First-principles data

Within r2SCAN+D3(BJ), a zinc atom occupying a molybdenum lattice site in wolframite-type MgMoO4 (1 in every 4 substituted) is found to have a net spin magnetization integrated over the cell of 4 Bohr magnetons and a highest spin magnetic moment among all atomic sites of 0.892 Bohr magnetons.
Within LDA+U, a mercury atom occupying a silver lattice site in AgC4N3 (space group Ima2, No. 46) (1 in every 4 substituted) (remark: doubtful) is found to have a net spin magnetization integrated over the cell of 0.332 Bohr magnetons and a highest spin magnetic moment among all atomic sites of 0.124 Bohr magnetons.
A neutral native palladium interstitial in cesium iridium palladium oxide Cs2IrPdO6 (space group P-3m1, No. 164) (30-atom simulation cell) was studied in DFT-PBEsol (remark: not the ground state), where its net spin magnetization integrated over the cell equals 5 Bohr magnetons and its highest spin magnetic moment among all atomic sites equals 0.718 Bohr magnetons.
Within DFT-PBEsol, an aluminum atom occupying an iron lattice site in barium lanthanum iron sulfide BaLa2FeS5 (space group I4/mcm, No. 140) (1 in every 4 substituted) (remark: doubtful: it relaxed to a cell whose proportions differ from the given one's by over 8%) is found to have a net spin magnetization integrated over the cell of 11 Bohr magnetons and a highest spin magnetic moment among all atomic sites of 2.962 Bohr magnetons.
A silver atom occupying a magnesium lattice site in MgGeP2 (space group I-42d, No. 122) (1 in every 10 substituted) was studied in DFT-r2SCAN, where its net spin magnetization integrated over the cell equals 0.926 Bohr magnetons and its highest spin magnetic moment among all atomic sites equals 0.122 Bohr magnetons.
A neutral Sb-on-In antisite (site 1 of 3) in In3Ga4AlSb8 (space group Cm) (48-atom cell) was studied in M08-SO (remark: doubtful), where its net spin magnetization integrated over the cell equals 0.500 Bohr magnetons and its highest spin magnetic moment among all atomic sites equals 0.095 Bohr magnetons.
Within DFT-r2SCAN, a fluorine atom occupying an oxygen lattice site in rubidium mercury oxide Rb2HgO2 (space group I4/mmm, No. 139) (1 in every 18 substituted) is found to have a net spin magnetization integrated over the cell of 1 Bohr magnetons and a highest spin magnetic moment among all atomic sites of 0.514 Bohr magnetons.
Si substituting for Bi in NaBiTi2O6 (space group P4mm) (1 in 4) was studied in DFT-r2SCAN, where its net spin magnetization integrated over the cell equals 1 Bohr magnetons and its highest spin magnetic moment among all atomic sites equals 0.100 Bohr magnetons.
Within DFT (LDA), a hafnium atom occupying a uranium lattice site in uranium molybdenum boride UMoB4 (space group Cmmm, No. 65) (1 in every 4 substituted) (remark: doubtful) is found to have a net spin magnetization integrated over the cell of 0.000 Bohr magnetons.
A neutral chlorine-site vacancy (2-fold site) in KGeCl3 (space group P-1, No. 2) (30-atom simulation cell) was studied in r2SCAN+D3(BJ)-ATM, where its net spin magnetization integrated over the cell equals 1 Bohr magnetons and its highest spin magnetic moment among all atomic sites equals 0.305 Bohr magnetons.
Within TASK, an yttrium atom occupying a tantalum lattice site (site 1 of 2) in strontium tantalum oxide SrTa4O11 (space group P6322, No. 182) (1 in every 8 substituted) is found to have a net spin magnetization integrated over the cell of 2.022 Bohr magnetons and a highest spin magnetic moment among all atomic sites of 0.600 Bohr magnetons.
Within DFT (LDA), a carbon atom occupying a nitrogen lattice site (next to 4 Al and 2 Ga) in gallium aluminum nitride Ga2Al5N7 (space group C2/m, No. 12) (1 in every 21 substituted) (remark: doubtful: the moment doesn't fit the electron count, so bands are partly filled on this k-mesh) is found to have a net spin magnetization integrated over the cell of 0.893 Bohr magnetons and a highest spin magnetic moment among all atomic sites of 0.320 Bohr magnetons.
Within DFT-r2SCAN, a ruthenium atom occupying a vanadium lattice site in yttrium vanadium oxide YVO4 (space group I41/amd, No. 141) (1 in every 6 substituted) is found to have a net spin magnetization integrated over the cell of 1.001 Bohr magnetons and a highest spin magnetic moment among all atomic sites of 0.685 Bohr magnetons.
A neutral copper interstitial in Ba3SiO (space group Pnma, No. 62) (40-atom simulation cell) was studied in DFT-r2SCAN (remark: doubtful), where its net spin magnetization integrated over the cell equals 0.000 Bohr magnetons and its highest spin magnetic moment among all atomic sites equals 0.000 Bohr magnetons.
A zinc atom occupying an indium lattice site in copper indium aluminum oxide Cu2InAlO4 (space group Imm2, No. 44) (1 in every 4 substituted) was studied in DFT-HSE06, where its net spin magnetization integrated over the cell equals 1 Bohr magnetons.
Within r2SCAN+rVV10, Sb substituting for S (next to 2 Cr) in LaCrS3 (space group Pnma) (1 in 24) (remark: doubtful: the moment doesn't fit the electron count, so bands are partly filled on this k-mesh) is found to have a net spin magnetization integrated over the cell of 24.79 Bohr magnetons and a highest spin magnetic moment among all atomic sites of 3.048 Bohr magnetons.
Within SCAN+rVV10, a neutral nitrogen-site vacancy in α-Y2NCl3 (24-atom simulation cell) is found to have a net spin magnetization integrated over the cell of 1.002 Bohr magnetons and a highest spin magnetic moment among all atomic sites of 0.204 Bohr magnetons.
An iridium atom occupying a cobalt lattice site in intermetallic TiCoNiZn (space group F-43m, No. 216) (1 in every 8 substituted) was studied in MVS (remark: doubtful), where its net spin magnetization integrated over the cell equals 7.981 Bohr magnetons and its highest spin magnetic moment among all atomic sites equals 1.112 Bohr magnetons.
Within WC, a selenium atom occupying an iodine lattice site in cesium scandium thallium iodide Cs2ScTlI6 (space group R-3, No. 148) (1 in every 18 substituted) is found to have a net spin magnetization integrated over the cell of 1 Bohr magnetons and a highest spin magnetic moment among all atomic sites of 0.498 Bohr magnetons.
Within DFT-PBEsol, Pd substituting for Zn in Zn2SiO4 (space group I-42d) (1 in 12) is found to have a net spin magnetization integrated over the cell of 2 Bohr magnetons and a highest spin magnetic moment among all atomic sites of 1.217 Bohr magnetons.
Within optB88-vdW, a neutral carbon-site vacancy (site 1 of 4) in SnSi5C6 (space group Pmm2, No. 25) (72-atom simulation cell) (remark: doubtful) is found to have a net spin magnetization integrated over the cell of 0.142 Bohr magnetons and a highest spin magnetic moment among all atomic sites of 0.021 Bohr magnetons.
Within vdW-DF2, As substituting for S (next to 4 Bi) in SrBi2S4 (space group Cmcm) (6.25% As) is found to have a net spin magnetization integrated over the cell of 1 Bohr magnetons and a highest spin magnetic moment among all atomic sites of 0.604 Bohr magnetons.
K substituting for La (site 1 of 2) in cubic La2O3 (space group Ia-3) (1 in 16) was studied in mBEEF, where its net spin magnetization integrated over the cell equals 2 Bohr magnetons and its highest spin magnetic moment among all atomic sites equals 0.132 Bohr magnetons.
Within TASK, a bismuth atom occupying a sulfur lattice site (site 2 of 3) in mercury zinc sulfide HgZn3S4 (space group Pmn21, No. 31) (1 in every 16 substituted) is found to have a net spin magnetization integrated over the cell of 1 Bohr magnetons and a highest spin magnetic moment among all atomic sites of 0.319 Bohr magnetons.
An yttrium atom occupying a calcium lattice site in brownmillerite-type Ca2Al2O5 (1 in every 8 substituted) was studied in DFT (LDA) (remark: doubtful: the run may have ended in a false, metastable or unconverged electronic or spin state), where its net spin magnetization integrated over the cell equals 0.000 Bohr magnetons and its highest spin magnetic moment among all atomic sites equals 0.000 Bohr magnetons.
A scandium atom occupying a copper lattice site in anti-ReO3 Cu3N (1 in every 24 substituted) was studied in DFT-PBEsol (remark: doubtful: the moment doesn't fit the electron count, so bands are partly filled on this k-mesh), where its net spin magnetization integrated over the cell equals 0.592 Bohr magnetons and its highest spin magnetic moment among all atomic sites equals 0.071 Bohr magnetons.
Within TASK, a neutral calcium-site vacancy in calcium lanthanum silver fluoride Ca2LaAgF8 (space group I4/mmm, No. 139) (24-atom simulation cell) is found to have a net spin magnetization integrated over the cell of 2 Bohr magnetons and a highest spin magnetic moment among all atomic sites of 0.634 Bohr magnetons.
Si substituting for Ga (site 3 of 3) in Ga7AlAs8 (space group R3) (1 in 14) was studied in r2SCAN+D3(BJ), where its net spin magnetization integrated over the cell equals 0.926 Bohr magnetons and its highest spin magnetic moment among all atomic sites equals 0.094 Bohr magnetons.
Within DFT-r2SCAN, As substituting for O (6-fold site) in KNbO3 (space group Amm2) (1 in 18) is found to have a net spin magnetization integrated over the cell of 1 Bohr magnetons and a highest spin magnetic moment among all atomic sites of 0.433 Bohr magnetons.
Within optB88-vdW, As substituting for Se (next to 1 Cd and 3 Hg) in Cd2HgSSe2 (space group P3m1) (1 in 8) (remark: doubtful: the moment doesn't fit the electron count, so bands are partly filled on this k-mesh) is found to have a net spin magnetization integrated over the cell of 0.555 Bohr magnetons and a highest spin magnetic moment among all atomic sites of 0.093 Bohr magnetons.
Within DFT-PBEsol, a neutral As-on-Ga antisite (next to 4 Sb) in Ga2Al5As2Sb5 (space group R3m) (42-atom cell) (remark: doubtful: it relaxed to a cell whose proportions differ from the given one's by over 8%) is found to have a net spin magnetization integrated over the cell of 0.079 Bohr magnetons and a highest spin magnetic moment among all atomic sites of 0.006 Bohr magnetons.
A tantalum atom occupying a copper lattice site (site 1 of 2) in kesterite Cu2ZnGeS4 (1 in every 10 substituted) was studied in DFT-PBEsol (remark: doubtful: the moment doesn't fit the electron count, so bands are partly filled on this k-mesh), where its net spin magnetization integrated over the cell equals 0.607 Bohr magnetons and its highest spin magnetic moment among all atomic sites equals 0.255 Bohr magnetons.